Calculated properties

## KNaZr2O6 (space group Cm)
GGA-PBEsol results
remark: doubtful: the cell and its end members may not have kept one structure
energy of mixing from KZrO3 and NaZrO3 in the C2/m structure: 5.322 meV/atom